First-principles data

the (100) Fe₂Pd₈Ag surface (C2/m, #12) (slab thickness = 6.6 Å) was studied in HSE06, where its electron work function equals 4.3 eV.